Within PET-OMat-S (machine-learned potential), TiW4 (C2/m, no. 12) is found to have a formation energy of -0.07 eV per atom.
Within WC+SOC, LaRu2Ge2 (I4/mmm) is found to have a density of states within about 0.2 eV of the Fermi level of 0.484 states/eV per atom.
Within PBE, WS2 (Fd-3m, no. 227) is found to have a density of states within about 0.4 eV of the Fermi level of 0.527 states/eV per atom, a shear modulus (Hill average) of 50.26 GPa, a Young's modulus (Hill average) of 124.1 GPa, an elastic constant C11 of 139.3 GPa, an elastic constant C12 of 47.48 GPa and an elastic constant C44 of 53.37 GPa. When WS2 (P63/mmc) is measured, the Young's modulus is 302.4 GPa (monolayer).
Within PBE, MgZnO2 (P3m1, no. 156) (+2.4% biaxial strain parallel to (0001), zero out-of-plane strain) (remark: without LO-TO splitting) is found to have a highest zone-center phonon frequency of 488 cm⁻¹.
Ca3FeGe2O8 (C2/c, no. 15) was studied in r2SCAN, where its largest spin moment on one atom equals 3.620 μB.
CuAlAsBr (I212121, no. 24) was studied in PBE, where its lowest optical phonon at the zone centre (negative if imaginary) equals 15.10 cm⁻¹.
Within LDA, MoPdGe (P4/nmm, no. 129) is found to have a density of states within about 0.2 eV of the Fermi level of 0.644 states/eV per atom.
CuSbOSe (R3m, no. 160) was studied in WC, where its hole mass (harmonic mean over directions) equals 0.483 m_e.